Simulation summary

Formula, Space group, Theory, Result
C30H44S4, P-1, r2SCAN+SOC, valence spin splitting 0.00 meV; valence spin splitting coefficient α 0.00 eV Å; conduction spin splitting 0.00 meV; conduction spin splitting coefficient α 0.00 eV Å
MgCu2Si4O12, P-1, r2SCAN+SOC, valence spin splitting 0.00 meV; valence spin splitting coefficient α 0.00 eV Å; conduction spin splitting 0.00 meV; conduction spin splitting coefficient α 0.00 eV Å
Si3PH9, P21/c, r2SCAN+SOC, valence spin splitting 0.00 meV; valence spin splitting coefficient α 0.00 eV Å; conduction spin splitting 0.00 meV; conduction spin splitting coefficient α 0.00 eV Å
Sn3Bi2S8, C2/m, r2SCAN+SOC, valence spin splitting 0.00 meV; valence spin splitting coefficient α 0.00 eV Å; conduction spin splitting 0.00 meV; conduction spin splitting coefficient α 0.00 eV Å
scandium oxychloride, Pmmn, r2SCAN+SOC, valence spin splitting 0.00 meV; valence spin splitting coefficient α 0.00 eV Å; conduction spin splitting 0.00 meV; conduction spin splitting coefficient α 0.00 eV Å
BaAs2O6, P-31m, r2SCAN+SOC, valence spin splitting 0.00 meV; valence spin splitting coefficient α 0.00 eV Å; conduction spin splitting 0.00 meV; conduction spin splitting coefficient α 0.00 eV Å
rutile ZnF2, P42/mnm, r2SCAN+SOC, valence spin splitting 0.00 meV; valence spin splitting coefficient α 0.00 eV Å; conduction spin splitting 0.00 meV; conduction spin splitting coefficient α 0.00 eV Å
CdTl2F4, I4/mmm, r2SCAN+SOC, valence spin splitting 0.00 meV; valence spin splitting coefficient α 0.00 eV Å; conduction spin splitting 0.00 meV; conduction spin splitting coefficient α 0.00 eV Å
Na2NH5, Cm, r2SCAN+SOC, valence spin splitting 0.00 meV; conduction spin splitting 1 meV
AuBiSrTe3, P21/m, r2SCAN+SOC, valence spin splitting 0.00 meV; valence spin splitting coefficient α 0.00 eV Å; conduction spin splitting 0.00 meV; conduction spin splitting coefficient α 0.00 eV Å
C8H7FO2, P21/c, r2SCAN+SOC, valence spin splitting 0.00 meV; valence spin splitting coefficient α 0.00 eV Å; conduction spin splitting 0.00 meV; conduction spin splitting coefficient α 0.00 eV Å
CdCs6S4, P63mc, r2SCAN+SOC, valence spin splitting 0.00 meV; conduction spin splitting 0.00 meV
LaTeF, P-6m2, r2SCAN+SOC, valence spin splitting 0.00 meV; conduction spin splitting 0.00 meV
LuNO5H2, P21, r2SCAN+SOC, valence spin splitting 7 meV; conduction spin splitting 1 meV
Zr2Na4Si3O12, R-3c, r2SCAN+SOC, valence spin splitting 0.00 meV; valence spin splitting coefficient α 0.00 eV Å; conduction spin splitting 0.00 meV; conduction spin splitting coefficient α 0.00 eV Å
C36H28N2NiO2, P-1, r2SCAN+SOC, valence spin splitting 0.00 meV; valence spin splitting coefficient α 0.00 eV Å; conduction spin splitting 0.00 meV; conduction spin splitting coefficient α 0.00 eV Å